{"formula": "non-crystalline SiO₂ with 4.1 surface OH groups per square nanometer", "case": "MoO2Cl2 adsorbed on a full inhibitor layer of trimethoxy(propyl)silane (bound by Si(nPr)(OMe)3 + H* → SiC5H13O2* + CH4O; 2.8 per nm²), less one molecule per cell,, 1.45 nm² cell", "xc": "rev-vdW-DF2//r2SCAN+rVV10", "remark": "not checked against measurements; one patch of a glass that a learned potential made; the slab has a lower form", "energy of molecular adsorption, with negative values meaning bound [eV]": -0.66}